Task: estimate the HSE06 hybrid DFT result for the (11-20) surface of InGa4As2Sb3 in R3m (4.3 Å film).
Answer: calculated VBM–CBM gap 1.75 eV

Q: What does r2SCAN meta-GGA give for Sr2Pt3ZnGe4 in C222?
A: The electronic DOS in a window of about ±0.4 eV centered on the Fermi energy is 0.390 states/eV per atom.

Q: What does r2SCAN meta-GGA give for YCo2Zn in R3m, no. 160 (remark: doubtful: it includes the strain energy of another functional's geometry)?
A: The ΔHf is -0.18 eV/atom.

Q: What does DFT (PBEsol) give for a neutral germanium-site vacancy (8-fold site) in Y2Sc4Ge3O2 in I4/mmm, no. 139 (33 atoms/cell)?
A: The electronic DOS in a window of about ±0.4 eV centered on the Fermi energy is 0.629 states/eV per atom.

Q: What does r2SCAN meta-GGA give for a hafnium-on-scandium substitution in full-Heusler ScNi2In (substituted fraction x = 1/8)?
A: The length of lattice vector a is 6.224 Å, the doped-site bond distance d_avg, averaged over the 8 nearest neighbours is 2.662 Å and the volumetric strain based on volume per atom is 0.083 %.

Task: estimate the HSE06 hybrid DFT result for a neutral interstitial nitrogen atom in Sr2TiTaO6 in Fm-3m, no. 225 (vs. pure elements, 30 atoms/cell) (remark: doubtful: it includes the strain energy of another functional's geometry).
Answer: defect formation enthalpy ΔHf 8.43 eV

Task: estimate the optB86b-vdW result for the (111) surface of CoPt3 in Pm-3m, no. 221 (thickness t = 6.6 Å) (remark: doubtful: it includes the strain energy of another functional's geometry).
Answer: E_surf 2.05 J m⁻²

Q: What does HSE06 hybrid DFT give for K4SnPbSe2Te2 in Pm, no. 6?
A: The hole effective mass mh* harmonically averaged over directions is 0.540 m_0 and the K2PbSeTe–K2SnSeTe mixing energy (P21/m endmembers as reference) is -0.760 meV/atom.

Q: What does vdW-DF2 give for a neutral N vacancy (site 1 of 3) in Nb4VN5 in P-6m2 (40-atom cell)?
A: The electronic DOS in a window of about ±0.4 eV centered on the Fermi energy is 0.259 states/eV per atom.

Q: What does DFT (PBEsol) give for Ba6Pt2PdAu in R3, no. 146?
A: The electronic DOS in a window of about ±0.4 eV centered on the Fermi energy is 0.598 states/eV per atom.

Task: estimate the DFT-LDA result for K2CdGeSe4 in I-42m, no. 121 (remark: doubtful: it includes the strain energy of another functional's geometry).
Answer: ΔHf -0.77 eV/atom

Task: estimate the SOGGA result for FeRuCo8Cu6 in Fmmm, no. 69.
Answer: magnetization M 1.05 μB/atom

Q: What does r2SCAN meta-GGA give for Ge substituting for As in Sc3AsS2 in C2/m (1 in 5)?
A: The length of lattice vector a is 6.502 Å, the lattice parameter b is 11.24 Å, the c lattice constant is 3.756 Å, the doped-site bond distance d_avg, averaged over the 6 nearest neighbours is 2.642 Å and the volumetric strain based on volume per atom is 0.208 %.

Q: What does r2SCAN meta-GGA give for Mo substituting for Ni in L12 MnNi3 in Pm-3m (16.7% Mo) (remark: doubtful)?
A: The cell spin magnetic moment is 7.426 μB and the largest single-site spin moment (m_max) is 3.320 μB.

Task: estimate the r2SCAN meta-GGA result for ordered Ba0.2Ca0.8Te in C2/m, no. 12.
Answer: ΔHf -1.94 eV/atom

Q: What does r2SCAN meta-GGA give for SrCaSi4 in I-4m2?
A: The electronic DOS in a window of about ±0.2 eV centered on the Fermi energy is 0.258 states/eV per atom.